First-principles data

Q: What does PBEsol give for an Au-for-Si substitution in akimotoite (magnesium metasilicate) [R-3] (25% Au doping)?
A: The net spin moment of the cell is 1 μB and the largest spin moment on one atom is 0.357 μB.

Q: What does PBEsol give for an Au-for-Ni substitution in Ni2O7PV [Cm] (on 1 of 6 sublattice sites) (remark: doubtful: two programs disagree under PBEsol)?
A: The net spin moment of the cell is 11 μB.

Q: What does LDA give for a neutral Cs monovacancy in Cs2InCrI6 (cesium indium chromium iodide) [Fm-3m] (40 atoms/cell) (remark: not the ground state; doubtful: the moment doesn't fit the electron count, so bands are partly filled on this k-mesh)?
A: The net spin moment of the cell is 12.72 μB and the largest spin moment on one atom is 3.408 μB.

Q: What does r2SCAN give for a vanadium-for-Mn substitution in Y2ZnMnO6 (yttrium zinc manganese oxide) [C2/m] (on 1 of 4 sublattice sites)?
A: The net spin moment of the cell is 10 μB and the largest spin moment on one atom is 2.636 μB.

Task: estimate the TASK result for a neutral Al monovacancy in Zn2CrAl3O8 (zinc chromium aluminum oxide) [R-3m] (28 atoms/cell).
Answer: net spin moment of the cell 3 μB and largest spin moment on one atom 2.049 μB

Task: estimate the EV93 result for a neutral In vacancy in ZnInNO [Pca21] (32-atom cell).
Answer: net spin moment of the cell 3.001 μB and largest spin moment on one atom 0.552 μB

Q: What does r2SCAN+rVV10 give for a Co-for-Ni substitution in intermetallic Pt7Ni [Fm-3m] (on 1 of 4 sublattice sites) (remark: doubtful)?
A: The net spin moment of the cell is 11.54 μB.

Q: What does WC give for an In-for-Mg substitution in MgTiF6 (magnesium fluorotitanate) [Fm-3m] (on 1 of 4 sublattice sites)?
A: The net spin moment of the cell is 1 μB and the largest spin moment on one atom is 0.286 μB.

Task: estimate the PBEsol result for a Ge-for-As substitution (next to 4 Al) in GaAl2As3 (gallium aluminum arsenide) [P6_3mc] (on 1 of 24 sublattice sites) (remark: doubtful: the moment doesn't fit the electron count, so bands are partly filled on this k-mesh).
Answer: net spin moment of the cell 0.556 μB and largest spin moment on one atom 0.096 μB

Task: estimate the TASK result for Cl substituting for S in Cu2GaAlS4 [I-42m] (1 in 16) (remark: doubtful).
Answer: net spin moment of the cell 0.111 μB and largest spin moment on one atom 0.037 μB

Task: estimate the HSE06 result for a Pb-for-Tl substitution (site 1 of 2) in RbScTl2I6 (rubidium scandium thallium iodide) [R3] (on 1 of 6 sublattice sites) (remark: doubtful).
Answer: net spin moment of the cell 1 μB

Q: What does MS0 give for a Ti-for-In substitution in thortveitite-type indium pyrosilicate (on 1 of 8 sublattice sites)?
A: The net spin moment of the cell is 1 μB and the largest spin moment on one atom is 0.898 μB.

Q: What does r2SCAN give for a W-for-Bi substitution in BiLa2SbTe2 [P-4m2] (on 1 of 4 sublattice sites) (remark: doubtful: the moment doesn't fit the electron count, so bands are partly filled on this k-mesh)?
A: The net spin moment of the cell is 4.556 μB and the largest spin moment on one atom is 2.884 μB.

Q: What does r2SCAN+D3(BJ) give for S substituting for Cl in Rb2LiLuCl6 [Fm-3m] (1 in 24)?
A: The net spin moment of the cell is 1 μB and the largest spin moment on one atom is 0.637 μB.

Q: What does DSH give for a neutral As monovacancy (next to 3 W) in ordered W0.5Mo0.5AsBr [P3m1] (24 atoms/cell)?
A: The net spin moment of the cell is 1 μB and the largest spin moment on one atom is 0.351 μB.

Q: What does optB88-vdW give for a C-for-N substitution (next to 4 Al) in ordered Sc0.25Al0.75N [Amm2] (on 1 of 32 sublattice sites)?
A: The net spin moment of the cell is 0.998 μB and the largest spin moment on one atom is 0.293 μB.

Q: What does LDA give for a Se-for-Cl substitution in Ag2ZnCl4 (silver zinc chloride) [I-4] (3.12% Se doping)?
A: The net spin moment of the cell is 1 μB and the largest spin moment on one atom is 0.505 μB.

Task: estimate the MS-B86bl result for a neutral Sb vacancy in ScSbO4 [I41md] (24-atom cell).
Answer: net spin moment of the cell 5 μB and largest spin moment on one atom 0.750 μB

Q: What does PBEsol+SOC give for a Co-for-Si substitution in wurtzite-derived beryllium silicon nitride (on 1 of 8 sublattice sites)?
A: The net spin moment of the cell is 1.004 μB, the largest spin moment on one atom is 0.735 μB and the largest orbital moment on one atom, in size is 0.008 μB.

Q: What does TASK give for a neutral K monovacancy in KCaAs (potassium calcium arsenide) [P4/nmm] (24 atoms/cell)?
A: The net spin moment of the cell is 1 μB and the largest spin moment on one atom is 0.220 μB.

Task: estimate the rev-vdW-DF2 result for a neutral Si monovacancy (site 3 of 5) in CGe4Si7 [R3] (24 atoms/cell) (remark: doubtful: the moment doesn't fit the electron count, so bands are partly filled on this k-mesh).
Answer: net spin moment of the cell 0.520 μB and largest spin moment on one atom 0.099 μB

Task: estimate the r2SCAN result for a neutral Fe vacancy (12-fold site) in Fe7GaN2 [Fm-3m] (40-atom cell) (remark: doubtful).
Answer: net spin moment of the cell 67.31 μB

Q: What does BLYP give for a Ca-for-Y substitution in thortveitite-type YDS (on 1 of 6 sublattice sites)?
A: The net spin moment of the cell is 0.983 μB and the largest spin moment on one atom is 0.255 μB.

Task: estimate the MVS result for Zn substituting for Ti in geikielite (MgTiO3) [R-3] (1 in 8).
Answer: net spin moment of the cell 2 μB and largest spin moment on one atom 0.292 μB

Q: What does r2SCAN+D3(BJ) give for a S-for-Cl substitution (14-fold site) in Cl3Cu3H6O6Y [P-3m1] (on 1 of 6 sublattice sites) (remark: not the ground state; doubtful: the run may have ended in a false, metastable or unconverged electronic or spin state)?
A: The net spin moment of the cell is 7 μB and the largest spin moment on one atom is 0.715 μB.

Task: estimate the vdW-DF2 result for Re substituting for Ge in cristobalite-like GeSe2 [I-42d] (1 in 10).
Answer: net spin moment of the cell 1 μB and largest spin moment on one atom 0.508 μB

Task: estimate the LDA+U result for a Mo-for-Ti substitution in ilmenite-type nickel titanium oxide (25% Mo doping) (remark: not the ground state; doubtful).
Answer: net spin moment of the cell 6 μB and largest spin moment on one atom 1.618 μB

Task: estimate the SCAN+rVV10 result for a N-for-O substitution in AgZn2AlO4 (silver zinc aluminum oxide) [I-42m] (on 1 of 20 sublattice sites).
Answer: net spin moment of the cell 1 μB and largest spin moment on one atom 0.366 μB

Task: estimate the HLE17 result for an Al-for-Mg substitution in MgZrO3 (magnesium zirconium trioxide) [R-3] (on 1 of 8 sublattice sites).
Answer: net spin moment of the cell 0.995 μB and largest spin moment on one atom 0.321 μB

Task: estimate the r2SCAN+D3(BJ)-ATM result for a Sb-for-Se substitution (site 1 of 5) in HfSSe [P1] (on 1 of 10 sublattice sites) (remark: doubtful).
Answer: net spin moment of the cell 0.333 μB and largest spin moment on one atom 0.107 μB

Q: What does LDA give for Sn substituting for Ag in chalcopyrite AgAlS2 [I-42d] (1 in 8) (remark: doubtful)?
A: The net spin moment of the cell is 0.299 μB and the largest spin moment on one atom is 0.163 μB.

Task: estimate the SCAN+rVV10 result for neutral H in an interstitial position in CaInGaF6 (calcium indium gallium fluoride) [P312] (27 atoms/cell).
Answer: net spin moment of the cell 1 μB and largest spin moment on one atom 0.378 μB